{"compound": "bare, unpassivated (100) MgO", "system": "surface Mg atom (bonded to H and 5 O; level with the adsorbate-free surface's top heavy atom; one of 2 alike) beside intact adsorbed SiH3(NMe2), adsorbed at a surface density of 0.71 × 10¹⁴ per cm²", "method": "PBEsol ΔSCF on r2SCAN+rVV10 geometries", "remark": "its lab check passed, but had no case like this", "Mg 2p3/2 BE shift from the substrate signal [eV]": 0.52}